DFT results

Ca2MgPd3 [R-3m]
functional: DFT-r2SCAN
electrical resistivity at 300 K: 8.6 μΩ-cm

GeBr3Cl [P63mc]
functional: rev-vdW-DF2
average volume per atom: 33.6 Å³/atom